{"compound": "amorphous Si3N4 with surface densities of 4.3 NH2 and 4.3 NH per nm²", "system": "reaction Ru(tmm)(CO)3 → Ru(tmm)(CO)2* + CO (Ru(tmm)(CO)3 = tricarbonyl(trimethylenemethane)ruthenium) at a full inhibitor layer of acetylacetone (enol) (bound by Hacac + NH2* → C5H7O2* + NH3; 3.4 per nm²), less one molecule per cell,, slab cell with a surface area of 1.16 nm²", "method": "r2SCAN+rVV10", "remark": "not checked against measurements; its edge-sharing tetrahedra may be unusually reactive; one patch of a glass that a learned potential made; the slab has a lower form", "ΔEr for forming the adsorbed products from the non-interacting reactants [eV]": 1.22, "reaction energy between isolated reactants and isolated products [eV]": 1.42}
{"compound": "cleavage of hydrogen from surface-bound CHC, with C2 and H both staying adsorbed, on tetragonal WSi2(112) terminated by silicon", "method": "rev-vdW-DF2", "remark": "not checked against measurements", "ΔrE for separately adsorbed species [eV]": 1.04}
{"compound": "stepped Si(001)-2x1:H surface, SB steps, no rebonding at the edge", "system": "reaction H* + H* → H2(g) (recombinative desorption) at two neighbouring atoms of a step's edge (Ge-H and Ge-H), lateral cell area of 4.73 nm²", "method": "rev-vdW-DF2//r2SCAN+rVV10", "remark": "not checked against measurements; a state with two lone dangling bonds may have a lower, spin-polarized form", "ΔE(ads. products), pre-desorption reaction energy [eV]": 1.53}
{"compound": "loss of a C atom from CC(O)O* to the Ru(10-15) surface, leaving CO2* + C*", "method": "r2SCAN+rVV10//rev-vdW-DF2", "remark": "not checked against measurements", "ΔrE for separately adsorbed species [eV]": 0.00}
{"compound": "elementary step Ti(NH3)I3* → Ti(NH3)I2* + I* at the N/Ti-terminated (100) surface of TiN", "method": "rev-vdW-DF2", "remark": "this method puts whole depositions too far uphill", "ΔrE for separately adsorbed species [eV]": 0.62}
{"compound": "a-SiO2 with OH:Si = 1:6 (Si36O75H6 cell)", "system": "reaction Si-O + H2 → Si-H + H-O of one molecule with one Si-O bond, lowest value found among bonds of this type", "method": "rev-vdW-DF2 on r2SCAN+rVV10 geometries", "remark": "the same calculation in r2SCAN+rVV10 missed its lab check on reaction energies; the glass is a bond-switching model", "ΔrE relative to the infinitely separated molecule and glass, negative if exoergic [eV]": 0.54}
{"compound": "Al(Me-amd)(CH3)2* dissociation into Al(Me-amd)(CH3)* and CH3* on Al/Ir-terminated IrAl(110)", "system": "Me-amd: N,N'-dimethylacetamidinate", "method": "r2SCAN+rVV10//rev-vdW-DF2", "remark": "this method puts whole depositions too far uphill", "ΔrE for separately adsorbed species [eV]": -0.38}
{"compound": "cleavage of adsorbed SiH2Cl into adsorbed SiHCl and one H adatom on the Si-terminated (021) face of TiSi2 in the C49 structure (lattice constants ordered a < c < b)", "method": "RPBE//rev-vdW-DF2", "remark": "not checked against measurements", "ΔrE for separately adsorbed species [eV]": -0.19}
{"compound": "bromine abstraction from adsorbed Al(CH3CH(CH2)CH3)3Br by the aluminum/scandium-terminated (111) face of Al3Sc to leave Al(CH3CH(CH2)CH3)3 and Br on the surface", "method": "RPBE//rev-vdW-DF2", "remark": "this method puts whole depositions too far uphill", "ΔrE for separately adsorbed species [eV]": -0.37}
{"compound": "clean (110) surface of tungsten", "system": "reaction EtOH → OEt* + H* (by O-H scission; EtOH = ethanol), slab cell with a surface area of 1.13 nm²", "method": "rev-vdW-DF2//r2SCAN+rVV10", "remark": "not checked against measurements", "ΔEr for forming the adsorbed products from the non-interacting reactants [eV]": -2.43}
{"compound": "the reaction Al(N(CH3)2)F2* → Al(N(CH3)2)F* + F* on Al-terminated Al3Ta(110)", "method": "optB88-vdW//rev-vdW-DF2", "remark": "this method puts whole depositions too far uphill", "ΔrE for separately adsorbed species [eV]": 0.81}
{"compound": "hydrogen transfer from CH3NH2* to the Sc/Si-terminated ScSi(010) surface (c < a < b axis convention) to give CH2NH2* and H*", "method": "rev-vdW-DF2", "remark": "not checked against measurements; the program warned about an electronic state", "ΔrE for separately adsorbed species [eV]": 0.08}
{"compound": "bare MgO(100)", "system": "etch step F2(g) → F (on 1 Mg and 1 O) + F (on 1 Mg) (F2 breaking its F-F bond), 1.41 nm² cell", "method": "RPBE//r2SCAN+rVV10", "remark": "not checked against measurements", "energy of the product state with respect to the non-interacting reactants [eV]": -1.12}
{"compound": "reaction Ti(N(CH3)2)2Cl2* + Al(N(CH3)2)2* → Al(N(CH3)2)2Cl* + Ti(N(CH3)2)2Cl* on Al-terminated γ-TiAl(110)", "method": "rev-vdW-DF2", "remark": "this method puts whole depositions too far uphill", "ΔrE for separately adsorbed species [eV]": -0.07}
{"compound": "SiH2SiH2_ads → 2 SiH2_ads on TiSi(210) (Si termination, b < c < a)", "method": "rev-vdW-DF2", "remark": "not checked against measurements", "ΔrE for separately adsorbed species [eV]": 0.38}
{"compound": "SiH3OC(CH3)(CHC(CH3)(O))* → SiH2OC(CH3)(CHC(CH3)(O))* + H* on the Si-terminated PtSi(011) surface (b < a < c)", "method": "rev-vdW-DF2", "remark": "not checked against measurements; a lower, chelated state may have been missed", "ΔrE for separately adsorbed species [eV]": -0.91}
{"compound": "methylated amorphous SiO2 with 2.8 Si-CH3/nm² and 1.4 OH/nm² (model of SiOCH)", "system": "reaction Ru(C6H6)(chd) → Ru(C6H6)* + chd (with further changes of bonds; Ru(C6H6)(chd) = (benzene)(1,3-cyclohexadiene)ruthenium), slab cell with a surface area of 1.45 nm²", "method": "HSE06-D3(BJ)//r2SCAN+rVV10", "remark": "not checked against measurements; one patch of a glass that a learned potential made; other bonds change too; the slab may have a lower form", "reaction energy between isolated reactants and isolated products [eV]": 1.41}
{"compound": "SiF3N(CH3)2(ads) → SiF2N(CH3)2(ads) + F(ads) on Ni-terminated δ-Ni2Si(100) (axes b < a < c)", "method": "RPBE//rev-vdW-DF2", "remark": "not checked against measurements", "ΔrE for separately adsorbed species [eV]": -0.11}
{"compound": "amorphous HfSiO4", "system": "reaction Si-O + H2O → Si-OH + H-O of one molecule with one Si-O bond, mean over 3 typical bonds", "method": "r2SCAN+rVV10", "remark": "this method missed its lab check on reaction energies; a learned potential made the glass; the search is unsure in glasses with a metal; at some sites the attacked bond doesn't fully break", "ΔrE relative to the infinitely separated molecule and glass, negative if exoergic [eV]": 0.12}
{"compound": "phosphosilicate glass with one P to eight Si (modelled as Si32P4O74)", "system": "reaction Si-O + H2O → Si-OH + H-O of one molecule with one Si-O bond, at one 1.62 Å bond picked as typical, with the attacked Si bonded to 4 O, and the leaving O to 2 Si at an angle of 148° to the bond", "method": "PBE0-D3(BJ) on r2SCAN+rVV10 geometries", "remark": "the same calculation in r2SCAN+rVV10 missed its lab check on reaction energies; the glass is a bond-switching model", "ΔrE relative to the infinitely separated molecule and glass, negative if exoergic [eV]": 0.54}
{"compound": "reaction Ta(N(CH3)2)2(NH)* → Ta(N(CH3)2)2N* + H* on N-terminated ε-TaN(10-11)", "method": "rev-vdW-DF2", "remark": "this method puts whole depositions too far uphill", "ΔrE for separately adsorbed species [eV]": -0.82}
{"compound": "reaction CuCl* + Al* → AlCl* + Cu* on Al-terminated θ-CuAl2(001) precovered with 15.7 Al per nm²", "system": "lateral cell area: 1.46 nm²", "method": "optB88-vdW//rev-vdW-DF2", "remark": "this method puts whole depositions too far uphill; the surface itself rearranges; an adsorbed state may be short-lived; it may split as it lands", "ΔrE for separately adsorbed species [eV]": -0.55}
{"compound": "(0001) face of 4H-SiC with a single hydrogen atom on every outermost silicon", "system": "reaction Si-H* + SiMe3(NMe2) → Si-SiMe3* + HNMe2 (SiMe3(NMe2) = (dimethylamino)trimethylsilane), slab cell with a surface area of 0.98 nm²", "method": "r2SCAN+rVV10", "remark": "not checked against measurements; on the hexagonally stacked one of this polytype's two terraces", "ΔEr for forming the adsorbed products from the non-interacting reactants [eV]": 0.53, "reaction energy between isolated reactants and isolated products [eV]": 0.83, "energy of desorption of the volatile product [eV]": 0.30}
{"compound": "hydrogenated amorphous silicon, with 10% H (modelled as H12Si108)", "system": "reaction Si-H + H2 → Si-H + H2 of one molecule with one Si-H bond, at one 1.5 Å bond picked as typical, with the attacked Si bonded to H at 1.50, Si at 2.33, Si at 2.35 and Si at 2.48 Å, and the leaving H to 1 Si", "method": "PBE0-D3(BJ) on r2SCAN+rVV10 geometries", "remark": "the same calculation in r2SCAN+rVV10 missed its lab check on reaction energies; a learned potential made the glass; some cells of the glass have a lower form; an exchange, so it measures only a rearrangement of the glass", "E(reacted glass) + E(gas-phase by-product) − E(pristine glass) − E(gas-phase reactant) [eV]": 0.00}
{"compound": "silicon (100) surface, 2×1 dimer reconstruction, with one hydrogen atom on each dimer atom", "system": "reaction Si-H* + SiH4 → Si-SiH3* + H2, slab cell with a surface area of 1.18 nm²", "method": "ωB97M-V//r2SCAN+rVV10", "remark": "not checked against measurements", "ΔEr for forming the adsorbed products from the non-interacting reactants [eV]": -0.14, "reaction energy between isolated reactants and isolated products [eV]": -0.09, "energy of desorption of the volatile product [eV]": 0.05}
{"compound": "dissociation of adsorbed CH3NHC into adsorbed CH3NC and H on Rh(111)", "method": "optB88-vdW//rev-vdW-DF2", "remark": "not checked against measurements", "ΔrE for separately adsorbed species [eV]": 0.33}
{"compound": "clean (111) surface of copper", "system": "reaction [C2H3O2]* + Hf(MeCp)2Me(OMe) → Me* + [C2H3O2]Hf(MeCp)2(OMe)* (Hf(MeCp)2Me(OMe) = methoxo(methyl)bis(methylcyclopentadienyl)hafnium) at a full inhibitor layer of acetic acid (bound by AcOH → C2H3O2* + ½ H2; 6.7 per nm²), less one molecule per cell,, slab cell with a surface area of 1.48 nm²", "method": "r2SCAN+rVV10", "remark": "not checked against measurements", "ΔEr for forming the adsorbed products from the non-interacting reactants [eV]": -1.06}
{"compound": "amorphous Si2N2O with 1.7 NH2, 3.4 OH and 3.4 NH per nm²", "system": "reaction O-H* + MoOCl4 → O-MoOCl3* + HCl, 1.18 nm² cell", "method": "rev-vdW-DF2//r2SCAN+rVV10", "remark": "not checked against measurements; its edge-sharing tetrahedra may be unusually reactive; one patch of a glass that a learned potential made; the slab has a lower form", "reaction energy between isolated reactants and isolated products [eV]": -0.41}
{"compound": "the reaction Al(N(CH3)3)* → Al* + N(CH3)3* on Al/Ni-terminated NiAl(110)", "method": "RPBE//rev-vdW-DF2", "remark": "this method puts whole depositions too far uphill", "ΔrE for separately adsorbed species [eV]": 0.64}
{"compound": "the reaction NH3* + Cl* → NH2* + HCl* on Ni(111)", "method": "r2SCAN+rVV10//rev-vdW-DF2", "remark": "not checked against measurements", "ΔrE for separately adsorbed species [eV]": 1.90}
{"compound": "dissociation of adsorbed CH3N(C)CH3 into adsorbed CH3N(C)CH2 and H on Co(0001)", "method": "RPBE//rev-vdW-DF2", "remark": "not checked against measurements", "ΔrE for separately adsorbed species [eV]": 0.91}
{"compound": "H transfer from adsorbed H2O to adsorbed acac, giving Hacac* + OH*, on Mo(321)", "system": "Hacac: acetylacetone (enol), acac: acetylacetonate", "method": "rev-vdW-DF2", "remark": "not checked against measurements", "ΔrE for separately adsorbed species [eV]": -0.45}